crystal, symmetry, case, functional, remark, result
Ga2S3 analogue of monolayer α-In2Se3, -, "biaxial strain ε = +1%, uniform polarization switching, fixed cell", LDA, not checked against measurements, switching barrier 120.74 meV per 5-atom cell
Al2O3 glass, -, one H2 molecule, transition-state theory on PBE0-D3(BJ) on r²SCAN+rVV10 geometries, not checked against measurements; a learned potential made the glass; uncertain by an order of magnitude or more; a real film may be far more permeable, "5-cell median of log₁₀ permeability at 25 °C in the dilute limit, with permeability in mol·m/(m²·s·Pa) -49.0; 5-cell median of log₁₀ permeability at 200 °C in the dilute limit, with permeability in mol·m/(m²·s·Pa) -36.0; 5-cell median of log₁₀ permeability at 400 °C in the dilute limit, with permeability in mol·m/(m²·s·Pa) -29.4"
Au atom dissolved interstitially in amorphous TiSi, -, "geometry-optimized from the largest cavities, site average", PBEsol on r²SCAN geometries, the same calculation in r2SCAN missed its lab check; a learned potential made the glass; single hops understate the barrier to diffusion, lowest hopping barrier (single jump) 0.95 eV; solution energy at the transition state of the lowest-barrier hop (bulk Au reference) 1.37 eV
hcp Ru(0001) / Si-terminated fluorite CoSi2(111) junction, -, "lowest layer listed first, 16 and 9 surface cells matched, strain within 2.1%, close-packed rows parallel", PBEsol, the same calculation in r2SCAN missed its lab check; an idealized interface, Wad (CoSi2 on Ru) 4.15 J m-2
La7Os4C9, C2/m, "r2SCAN-relaxed structure, b < c < a", LAK, -, Fermi velocity averaged over the Fermi surface 2.03 ×10⁵ m/s
perovskite SrHfO3, -, "(001) film at +2% biaxial strain, space group Pnma, pseudocubic axes a ≤ b", PBEsol on r²SCAN+rVV10 geometries, this method missed its lab check, optical dielectric constant along the a axis 4.46; optical dielectric constant along the b axis 4.46; ε∞ along c 4.40
pristine Ru(0001), -, "reaction Ru(tmm)(CO)3 → Ru(tmm)(CO)2* + CO* (Ru(tmm)(CO)3 = tricarbonyl(trimethylenemethane)ruthenium) at a full inhibitor layer of isopropanol (bound by iPrOH → C3H7O* + ½ H2; 3.8 per nm²), 1.57 nm² surface unit cell, gas-phase pressure of 10 Pa", transition-state theory on optB88-vdW//r²SCAN+rVV10, "not checked against measurements; from a constrained structure, not a true saddle; the inhibitors move aside, over an unknown barrier; the rate leaves out the wait in a deeper state, so may be far too fast; the top may be a constrained point on the way into the layer; with estimated vibrations", log10(k/s⁻¹) from the adsorbed state at 250 °C -0.4
SiBr3_ads on tungsten (110), -, -, r²SCAN+rVV10//rev-vdW-DF2, "the same calculation in rev-vdW-DF2 missed its lab check; some starts fell apart, so it may be short-lived", "ΔEf (vs. HBr(g), SiH4(g), H2(g)) -4.92 eV"
"Mo2N(001) slab (β phase, Mo/N termination) with MoONCl2 adsorbed", -, -, r²SCAN+rVV10//rev-vdW-DF2, the same calculation in rev-vdW-DF2 missed its lab check, "formation energy referenced to solid Mo and gas-phase HCl, NH3, H2O and H2 -4.96 eV"
m-zirconium(IV) oxide, -, "interstitial oxygen (O_i), charge state +2", r2SCAN, such values missed their lab check, "O 1s initial-state CLS (binding-energy scale, perfect-crystal reference) of one atom at a distance of 2.8 Å from the defect centre 0.39 eV; O 1s initial-state CLS (binding-energy scale, perfect-crystal reference) of one atom at a distance of 3.0 Å from the defect centre 0.57 eV; O 1s initial-state CLS (binding-energy scale, perfect-crystal reference) of one atom at a distance of 3.1 Å from the defect centre 0.44 eV; initial-state O 1s BE shift vs. pristine bulk (one atom at 3.2 Å from the defect center, lower-valued of 2 distinct environments there) 0.34 eV; O 1s BE shift vs. defect-free bulk in the initial-state approximation (single atom 3.2 Å from the defect centre, higher-valued of 2 environments at this distance) 0.43 eV; O 1s initial-state CLS (binding-energy scale, perfect-crystal reference) of one atom at a distance of 4.0 Å from the defect centre 0.61 eV"
"orthorhombic HfO2 (Pca21, No. 29) with 6.25% of its cations replaced by La, one (001) cation plane being filled before the adjacent one is started, and 1.56% of its O sites left vacant to balance the charge", -, "σ = 0, Hf30La2O63 cell, uniform +P → tetragonal → −P switching", HSE06 on r²SCAN+rVV10 geometries, the tetragonal structure is distorted, calculated E_gap (at the transition state) 5.39 eV
CH2NH adsorbed on C49 TiSi2(021) with Si termination (a < c < b setting), -, -, optB88-vdW//rev-vdW-DF2, the same calculation in rev-vdW-DF2 missed its lab check; the surface itself rearranges, "energy of adsorption (negative = exothermic) -1.91 eV; ΔEf (vs. CH4(g), NH3(g), H2(g)) 0.43 eV"
InGaZnO4 in the amorphous phase, -, "Ga atom (bonded to 4 O; 3.47 Å from the defect) at an O vacancy holding one H (charge +1; as H on metal; the missing O was bonded to 3 In and 1 Ga; nearest metals In at 2.2 Å, Ga at 2.3 Å, In at 2.3 Å, In at 2.7 Å and Ga at 3.6 Å)", r2SCAN, "not checked against measurements; a learned potential made the glass; without the cell's charged background, about 0.2 eV higher per unit of positive charge; with the core hole its sign may differ", "initial-state Ga 1s core-level shift (CLS) from the mean Ga binding energy in the defect-free film -0.35 eV; Ga 1s binding energy shift without final-state effects, relative to the same atom in the absence of the defect -0.09 eV"
amorphous indium gallium zinc oxide with an atomic ratio of In:Ga:Zn = 1:1:4, -, "Ga atom (bonded to 4 O; 3.04 Å from the defect) at interstitial H (charge -1; as a hydroxyl; nearest metals Zn at 2.5 Å, In at 2.5 Å, Zn at 2.6 Å, Zn at 2.6 Å and In at 2.7 Å)", HSE06 on r²SCAN geometries, "such values missed their lab check; a learned potential made the glass; it may ionize in a larger cell; metals trap two of the electrons, and in HSE06 such forms are almost never as stable as charge +1; includes a lasting rearrangement of the glass", nuclear quadrupole coupling constant C_Q of ⁷¹Ga 14.1 MHz
one additional C atom incorporated in an amorphous TiSi matrix, -, "over-barrier hopping only, averaged over simulation cells", PBEsol + harmonic transition-state theory on rescaled r²SCAN geometries and vibrations, not checked against measurements; for H in metallic glasses such barriers are mostly above the measured ones; a learned potential made the glass; may be off by several orders of magnitude, "log10 diffusivity (m²/s, 25 °C) -43.3; log10 diffusivity (m²/s, 100 °C) -35.9; log10 diffusivity (m²/s, 400 °C) -22.8"
the Σ5 (310)[001] symmetric tilt grain boundary in fcc Ag, -, -, r²SCAN + Landauer transport, this method missed its lab check, specific resistance 0.148 fΩ m²; average probability of electron reflection 11.5 %; Landauer conductance per unit cross-sectional area 0.7782 ×10¹⁵ S/m²
nitrogen incorporated in place of oxygen in the amorphous Ga2O3 network, -, "O site, originally CN = 3 with r(O–Ga) = 1.83, 1.91, 1.92 Å", HSE06, "a learned potential made the glass; not checked against measurements, and a related check on crystals missed; one site in one model", "energy of reaction of ½N2 with the oxygen vacancy of charge 0 to give a filled site of charge -1 (Fermi level at the bottom of the conduction band, negative if energetically favourable) -1.10 eV; energy of reaction of ½N2 with the oxygen vacancy of charge +2 to give a filled site of charge -1 (Fermi level at the bottom of the conduction band, negative if energetically favourable) -2.46 eV"
2H-WS2 (P63/mmc) with P on 1.56% of the S sites (5.7×10²⁰ cm⁻³), -, "bulk layered crystal, periodic array of neutral dopants, at the undoped r2SCAN+rVV10 lattice, no spin-orbit coupling", HSE06 on r²SCAN+rVV10 geometries, not checked against measurements, "change in VBM energy due to doping, with the host atom cores as reference 0.129 eV; valence-band-edge spectral weight after doping 96 %; P character of the VBM 2.5 %; doping-induced conduction band edge shift (aligned at the host cores) 0.023 eV; spectral weight retained by the conduction band edge 99 %; projection of the CBM state onto P 0.2 %"
Cu(CF3C(O)CC(CF3)O)(vtms) adsorbed on Al-terminated θ-CuAl2(001), -, "vtms: vinyltrimethylsilane, SiC5H12", rev-vdW-DF2, -, smallest bond length between Cu of the adsorbate and Al of the surface 2.37 Å; smallest bond length between C of the adsorbate and Al of the surface 2.01 Å; smallest bond length between O of the adsorbate and Al of the surface 1.83 Å; intra-adsorbate Cu–C bond length 2.11 Å; maximum C-C bond length within the adsorbate 1.54 Å; largest C-Si bond length inside the adsorbate 1.90 Å
a-SiO2 (4.1 OH/nm²), -, "reaction O-H* + InCp → O-In* + CpH (InCp = (cyclopentadienyl)indium) at a full inhibitor layer of (dimethylamino)trimethylsilane (bound by SiMe3(NMe2) + H* → SiC3H9* + C2H7N; 2.8 per nm²), in-plane cell area 1.45 nm²", r²SCAN+rVV10, one patch of a glass that a learned potential made; the slab has a lower form, "H–C distance between the reacting atoms in the transition state 1.41 Å; In–O distance between the reacting atoms in the transition state 2.27 Å; O–H distance between the reacting atoms in the transition state 1.25 Å; shortest reacting In–C bond distance in the transition-state structure, of 5 2.80 Å; longest reacting In–C distance at the TS (of 5) 3.46 Å"
the gas-phase dissociative electron attachment e⁻ + TiCp2Me → TiCpMe⁻ + Cp, -, -, ωB97M-V//ωB97X-D3(BJ), not checked against measurements; a ground state's spin is unsure, thermodynamic threshold energy at 0 K 3.77 eV
the reaction SiH3Cl* → SiH2Cl* + H* on Si-terminated tetragonal MoSi2(112) precovered with 12.1 O per nm², -, 1.24 nm² cell, RPBE//rev-vdW-DF2, the surface itself rearranges; the layer has a lower arrangement that the search missed; may include a further rebuilding of the surface, "forward barrier Ea,fwd, referenced to the adsorbed reactant 1.42 eV; reverse reaction barrier with respect to separately adsorbed products 1.45 eV"
single Nb atom on freestanding pristine monolayer 1H-WS2, -, transition state for permeation through the layer, r²SCAN+rVV10, -, "out-of-plane distance from the centre plane of the sheet 0.34 Å; Bader effective charge of Nb, positive for electron loss 1.39 e; Hirshfeld magnetic moment of Nb 0.20 Bohr magnetons; total spin moment of the cell 1 Bohr magnetons; nearest-neighbor Nb–S distance 2.32 Å; nearest-neighbor Nb–W distance 2.52 Å"
gaseous Hf(tBu)(OMe)3, -, name: (tert-butyl)trimethoxohafnium, ωB97M-V without VV10//ωB97X-D3(BJ), not checked against measurements, mean static electronic polarizability ⟨α⟩ 21.8 Å3
reaction iPr-amd* → CH3CH(CH3)NC(CH3)NC(CH3)CH3* + H* on Al/Ni-terminated NiAl(110), -, "iPr-amd: N,N'-diisopropylacetamidinate", r²SCAN+rVV10//rev-vdW-DF2, not checked against measurements, ΔE_rxn (species adsorbed separately) 0.32 eV
bare (110) face of InP, -, "surface In atom (bonded to 3 P, and to F of the adsorbate; 0.3 Å below the adsorbate-free surface's top heavy atom) beside reacted F2 (split into F (on P) and F (on In)), surface coverage 0.68 nm⁻²", PBEsol ΔSCF on r²SCAN+rVV10 geometries, "its lab check passed, but had no case like this; its calibration, in a metal, may not carry over; other products may be lower", In 3d5/2 core-electron binding energy (CEBE) from the adsorbate-free substrate's vacuum level on a scale anchored to one measured line 448.93 eV
ligand-exchange pathway from Al(CH3)3 + AlH3 to AlH(CH3)2 + AlH2(CH3) in the gas phase, -, -, ωB97X-D3(BJ), -, "ΔrS(298 K, 1 bar) 27.1 J/(mol K); zero-point energy correction to the reaction enthalpy 1.7 kJ mol⁻¹"
BPSG with an atomic ratio B:P:Si = 3:2:14 (modeled as Si28B6P4O75), -, "one H2O molecule, lowest-energy interstitial site of one cell, centre 2.81 Å from the nearest pristine host atom, shortest contact with the host H···O 1.88 Å, static configuration", r²SCAN+rVV10, the glass is a bond-switching model, net charge of the molecule from Bader analysis 0.00 e; greatest distance between bonded atoms of the molecule 0.974 Å; maximum atomic displacement of the glass 0.18 Å; strain energy E_strain of the host glass 0.08 eV
Ru(CH3C(CH2)CH3)Cl3 on the Al termination of RuAl(100), -, -, r²SCAN+rVV10//rev-vdW-DF2, the same calculation in rev-vdW-DF2 missed its lab check, "ΔE_form (ref. Ru(s), CH4(g), HCl(g), H2(g)) -1.30 eV"
gaseous Si(O)H(OH), -, name: hydrido(hydroxo)oxosilicon, binary-encounter-Bethe (BEB) theory on Hartree-Fock orbitals with an ωB97M-V threshold, not checked against measurements, ⟨σ_ion v⟩ for Maxwellian electrons at kT_e = 2 eV 1e-16 m³/s; ⟨σ_ion v⟩ for Maxwellian electrons at kT_e = 3 eV 9.3e-16 m³/s; ⟨σ_ion v⟩ for Maxwellian electrons at kT_e = 5 eV 6.8e-15 m³/s; ⟨σ_ion v⟩ for Maxwellian electrons at kT_e = 10 eV 3.8e-14 m³/s
ethylenediamine-assisted hydrolysis of the Si–O bond in the low-k organosilicate cluster model Si(CH3)(OH)2–OSiH3 in aqueous solution, -, "3 extra explicit H2O, [etchant] = 1 M, associative pathway", LC-ωPBE-D3(BJ)/SMD//B3LYP-D4, this method missed its lab check, "G_rel of the reactant complex (RC) at 25 °C, with the infinitely separated reactants set to zero 0.1 kJ mol⁻¹; free energy of TS1 with respect to the isolated reactants at 25 °C (Si–O formation with 2 H transfers) 52.7 kJ mol⁻¹; free energy of the adduct intermediate relative to the isolated reactants at 25 °C 45.4 kJ mol⁻¹; G(TS2) − G(separated reactants) for the Si–O bond-breaking step at 25 °C 62.2 kJ mol⁻¹; Gibbs energy ΔG of the post-reactive complex relative to the reactants at infinite separation (25 °C) 9.0 kJ mol⁻¹"
a-InZnO (In:Zn = 1:2), -, "O atom (bonded to 2 In and 2 Zn; 2.68 Å from the defect) at interstitial H (charge -1; as H on metal; nearest metals Zn at 1.6 Å, Zn at 1.8 Å, Zn at 2.3 Å, Zn at 3.1 Å and In at 3.3 Å)", LAK on r²SCAN geometries, such values missed their lab check; a learned potential made the glass; usually not the lowest form at this charge; includes a lasting rearrangement of the glass, C_Q (e²qQ/h) of ¹⁷O 2.84 MHz